First-principles data

an O vacancy near the interface of monoclinic HfO2 with its (001) face on amorphous SiO2 (site 3.5 Å inside monoclinic HfO2, counted from interface 2, coordinated to 3 Hf) was studied in TASK (remark: one site in one model; shallow levels aren't counted; the defect moves or rebonds away from this site; a nearby site is lower; a lower state of another sort isn't counted), where its stable charge q for E_F at the VBM of monoclinic HfO2 equals 2 e and its stable charge state at E_F = E_CBM of monoclinic HfO2 equals -2 e.